Calculated properties

When alpha-chromium oxyhydroxide [#160] is calculated with r²SCAN+U+rVV10, the closest O–H contact distance is 1.05 angstrom and the closest Cr–O contact distance is 1.97 angstrom.

We ran r²SCAN on Cu2 In1 O6 Ru1 [#2] and found that its closest Ru–O contact distance is 1.86 angstrom, its closest Cu–O contact distance is 1.88 angstrom and its closest In–O contact distance is 2.12 angstrom.

When Ge2 P3 Rb1 Si1 [#26] is calculated with r²SCAN+rVV10, the closest Si–P contact distance is 2.28 angstrom, the closest Ge–P contact distance is 2.31 angstrom and the closest Rb–P contact distance is 3.38 angstrom.

We ran r²SCAN on RhPdGaAl [P4mm] and found that its closest Rh–Al contact distance is 2.57 angstrom, its closest Rh–Ga contact distance is 2.61 angstrom and its closest Pd–Al contact distance is 2.65 angstrom.

When Ta5Nb6W [Immm] is calculated with r²SCAN, the closest Nb–W contact distance is 2.81 angstrom and the closest Ta–Nb contact distance is 2.83 angstrom.

We ran r²SCAN+U on KTl2PuBr6 [P21/c] and found that its closest Pu–Br contact distance is 2.88 angstrom, its closest K–Br contact distance is 3.23 angstrom and its closest Tl–Br contact distance is 3.26 angstrom.

We ran r²SCAN on As2 Ce1 P3 [#11] and found that its shortest P–P bond length is 2.22 angstrom, its closest As–P contact distance is 2.30 angstrom and its closest Ce–P contact distance is 2.99 angstrom.

When Fe5Ge3 [Cmcm] is calculated with r²SCAN, the closest Fe–Ge contact distance is 2.38 angstrom and the shortest Fe–Fe bond length is 2.40 angstrom.

When Ce1 K2 Sc1 Te4 [#10] is calculated with r²SCAN+rVV10, the closest Sc–Te contact distance is 2.98 angstrom, the closest Ce–Te contact distance is 3.17 angstrom and the closest K–Te contact distance is 3.41 angstrom.

We ran r²SCAN+U on Ag1 Cu3 F7 [#12] and found that its closest Cu–F contact distance is 1.91 angstrom and its closest Ag–F contact distance is 2.41 angstrom.

When Mn1 Pd3 [#139] is calculated with r²SCAN, the closest Mn–Pd contact distance is 2.76 angstrom and the shortest Pd–Pd bond length is 2.76 angstrom.

When Pt4 Sb4 Ti3 [#121] is calculated with r²SCAN, the closest Ti–Pt contact distance is 2.59 angstrom and the closest Pt–Sb contact distance is 2.64 angstrom.

We ran r²SCAN+rVV10 on C₁₆H₃₆I₈N₄O₄Pb₃ [#2] and found that its closest Pb–I contact distance is 3.14 angstrom.

When Cr4P3 [Cmcm] is calculated with r²SCAN, the closest Cr–P contact distance is 2.30 angstrom.

We ran r²SCAN+U on Fe4 La2 O11 Ra2 [#65] and found that its closest Fe–O contact distance is 1.91 angstrom, its closest La–O contact distance is 2.60 angstrom and its closest Ra–O contact distance is 2.83 angstrom.

When Co1 V6 W1 [#200] is calculated with r²SCAN, the shortest V–V bond length is 2.31 angstrom, the closest V–Co contact distance is 2.64 angstrom and the closest V–W contact distance is 2.66 angstrom.

When Ge2 Mg1 Ni1 O6 [#15] is calculated with r²SCAN+U, the closest Ge–O contact distance is 1.71 angstrom, the closest Ni–O contact distance is 2.02 angstrom and the closest Mg–O contact distance is 2.05 angstrom.

When Mg5 Sc4 Sr1 [#123] is calculated with r²SCAN, the closest Sc–Mg contact distance is 3.13 angstrom and the closest Sr–Mg contact distance is 3.59 angstrom.

When Ga1 Mg1 Rh1 [#189] is calculated with r²SCAN, the closest Rh–Ga contact distance is 2.47 angstrom and the closest Mg–Rh contact distance is 2.73 angstrom.

We ran r²SCAN+rVV10 on C₃₀H₃₈N₄O₆S₂ [#2] and found that its closest H–N contact distance is 1.01 angstrom, its closest C–H contact distance is 1.08 angstrom, its closest C–N contact distance is 1.38 angstrom, its shortest C–C bond length is 1.39 angstrom and its closest O–S contact distance is 1.46 angstrom.

When Ag1 Ga1 Ge1 O4 [#82] is calculated with r²SCAN, the closest Ge–O contact distance is 1.75 angstrom, the closest Ga–O contact distance is 1.84 angstrom and the closest Ag–O contact distance is 2.39 angstrom.

We ran r²SCAN on Co1 Mg1 Ru1 Ta1 [#216] and found that its closest Mg–Ru contact distance is 2.65 angstrom and its closest Ta–Co contact distance is 2.65 angstrom.

We ran r²SCAN on Cu4(PO4)3 [C2/c] and found that its closest P–O contact distance is 1.50 angstrom and its closest Cu–O contact distance is 1.90 angstrom.

We ran r²SCAN on BaMgGa4 [P6/mmm] and found that its shortest Ga–Ga bond length is 2.63 angstrom, its closest Mg–Ga contact distance is 2.99 angstrom and its closest Ba–Ga contact distance is 3.56 angstrom.

When C7H14CdN2O11P2 [P-1] is calculated with r²SCAN+rVV10, the closest H–O contact distance is 0.97 angstrom, the closest N–H contact distance is 1.03 angstrom, the closest H–C contact distance is 1.08 angstrom, the closest C–O contact distance is 1.26 angstrom, the closest N–C contact distance is 1.33 angstrom and the shortest C–C bond length is 1.37 angstrom.

We ran r²SCAN on KAl5S8 [C2/m] and found that its closest Al–S contact distance is 2.33 angstrom and its closest K–S contact distance is 3.24 angstrom.

We ran r²SCAN+rVV10 on Bi1 La1 Y1 [#129] and found that its shortest Y–Y bond length is 3.28 angstrom, its closest Y–Bi contact distance is 3.32 angstrom and its closest La–Bi contact distance is 3.38 angstrom.

We ran r²SCAN on Au1 Ge1 Zr1 [#62] and found that its closest Au–Ge contact distance is 2.56 angstrom and its closest Zr–Ge contact distance is 2.87 angstrom.

When Bi3 La6 Sb1 Te2 [#12] is calculated with r²SCAN+rVV10, the closest La–Sb contact distance is 3.24 angstrom, the closest La–Bi contact distance is 3.25 angstrom and the closest La–Te contact distance is 3.29 angstrom.

When Au3 Ca1 Sn3 [#11] is calculated with r²SCAN, the closest Au–Sn contact distance is 2.76 angstrom and the closest Ca–Au contact distance is 3.08 angstrom.

We ran r²SCAN+rVV10 on C₇H₆ClNS [#2] and found that its closest H–N contact distance is 1.01 angstrom, its closest C–H contact distance is 1.08 angstrom, its closest C–N contact distance is 1.32 angstrom, its shortest C–C bond length is 1.38 angstrom, its closest C–S contact distance is 1.68 angstrom and its closest C–Cl contact distance is 1.74 angstrom.

When La1 Mn1 Ni4 [#187] is calculated with r²SCAN, the shortest Ni–Ni bond length is 2.44 angstrom, the closest Mn–Ni contact distance is 2.48 angstrom and the closest La–Mn contact distance is 2.93 angstrom.